| Crystal | Symmetry | Functional | Atomic volume [Å³/atom] |
|---|---|---|---|
| orthorhombic ordered Ga0.25Al0.75Sb | #38 | r2SCAN meta-GGA | 29.4 |
| monoclinic ordered Si0.75Ge0.25 | #5 | r2SCAN meta-GGA | 18.9 |